Computed values

When the CaPd2NiGa4 (10-10) surface (#166) (6.0 Å thick film) is calculated with DFT (PBEsol), the work function is 4.16 eV.
When a neutral Ba_{Zr} center in BaZrSiO5 (#15) (32-site supercell) is calculated with BEEF-vdW, the net spin moment of the cell is 1.998 μB and the largest spin moment on one atom is 0.443 μB.
We ran DFT (PBEsol) on a Ni_{Co} center in hexagonal MnCoGe (#194) (1-in-12 replacement) and found that its substitution energy is -0.14 eV.
When a N_{P} center in Al4PAsSb2 (#25) (1-in-4 replacement) is calculated with DD-RSH-CAM, the computed widest gap near the Fermi level is 0.587 eV and the computed gap between filled and empty levels is 0.587 eV.
When the InSn2 (001) surface (#139) (7.4 Å thick film) is calculated with DFT (r2SCAN) (remark: doubtful), the density of states within about 0.2 eV of the Fermi level is 0.676 states/eV per atom.
We ran DFT (r2SCAN) on Ta2Nb9 (#12) and found that its mean distance from Ta to its 8 nearest neighbours is 2.868 Å.
When the MgHgS2 (010) surface (#8) (8.2 Å thick film) is calculated with DFT (r2SCAN), the surface energy is 0.44 J/m2.
When the SnGe3 (110) surface (#25) (10.6 Å layer with hydrogen surface passivation) is calculated with DFT (PBEsol), the ionization potential is 4.51 eV.
We ran DFT (PBEsol) on BeHg4Se5 (#82) and found that its formation energy is -0.31 eV/atom.
We ran r2SCAN+SOC on the Ca2Ag (100) surface (#139) (9.2 Å thick film) and found that its work function is 3.12 eV.
We ran hybrid DFT (HSE06) on the Ti3GaC (110) surface (#12) (8.9 Å thick film) (remark: doubtful: it includes the strain energy of another functional's geometry) and found that its surface energy is 2.59 J/m2.
When CsRbNa2Cd2O4 (#5) is calculated with DFT (PBEsol), the volume is 18.4 Å³/atom.